Computed values

With TM, we obtain for Fe₂IrRh₃Pt₃ (Cm, monoclinic) (remark: not the ground state; doubtful: it includes the strain energy of another functional's geometry) an energy of mixing from Fe2Ir4Pt3 and Fe2Rh4Pt3 in the C2/m structure of -5.291 meV/atom.